First-principles data

With PBEsol, we obtain for alpha-anhydrous magnesium sulfate a calculated direct gap Eg,dir of 5.688 eV.

Calculations on BeSc2P2Te (P-6m2) with GW (G0W0 from PBE) yield a calculated direct gap Eg,dir of 2.397 eV.

Calculations on zinc blende ZnSe (F-43m) with HSE03 yield a calculated direct gap Eg,dir of 2.309 eV. Measurements on it find a band gap of 2.6 eV (300 K).

With HSE06@PBE, we obtain for NbS₂Cl₂ (C2/m) (-1.2% uniaxial deformation along [001]) a calculated direct gap Eg,dir of 2.258 eV.

With HSE06@PBE, we obtain for rhombohedral cadmium metastannate (-1.5% (0001) biaxial strain) a calculated direct gap Eg,dir of 2.838 eV. Measurements on unstrained CdSnO3 (ilmenite, R-3) find a band gap of 3.07 eV.

Calculations on GeSiN2O (P21) with PBE yield a calculated direct gap Eg,dir of 3.638 eV.

Calculations on SiC₃ (Imm2) (uniaxial ε_[100] = +3%, ε⊥ = 0) with HSE06@PBE yield a calculated direct gap Eg,dir of 2.227 eV.

Calculations on In₂Ga₂Se₃Te (P3m1) with PBE+D3(BJ) yield a calculated direct gap Eg,dir of 0.227 eV.

Calculations on LuInGa2O6 (Cm) with HSE06 yield a calculated direct gap Eg,dir of 3.494 eV.

With HSE06@PBE, we obtain for ordered Zn₀.₂₅Cd₀.₇₅S (Cm) (uniaxial ε_[001] = +3%, ε⊥ = 0) a calculated direct gap Eg,dir of 2.174 eV.

Calculations on BaNi₂N₂O₈ (R-3) with PBEsol yield a calculated direct gap Eg,dir of 1.171 eV.

Calculations on ordered In₀.₅Al₀.₅Sb (P-4m2) (under an applied pressure of 8 GPa) with HSE06+D3(BJ) yield a calculated direct gap Eg,dir of 1.721 eV.